monoclinic Ga2O3, P_{i} defect, charge +5, no free-carrier scattering, 1e20 defects/cm³, averaged over directions
functional: PBEsol (partly with r²SCAN force constants) + T-matrix and Boltzmann transport
remark: the same calculation in r2SCAN missed its lab check on dopants that give free carriers; the defect's scattering is probably a little low; rough, as a distortion around the defect is nearly unstable
κ_lat(200 K): 10.1 W/(m·K)
κ_lat(400 K): 6.65 W/(m·K)
κ_lat(600 K): 5.10 W/(m·K)

ZnO (P63mc) with V on 1.39% of the Zn sites (5.9×10²⁰ cm⁻³), periodic array of neutral dopants, at the undoped r2SCAN lattice, no spin-orbit coupling
functional: TASK on r²SCAN geometries
remark: the same calculation in HSE06 missed its lab check
electron optical mass parallel to c for the rigid-band host at equal carrier concentration: 0.386 m₀
optical effective mass perpendicular to the c axis (undoped host, rigid bands, same electron concentration): 0.404 m₀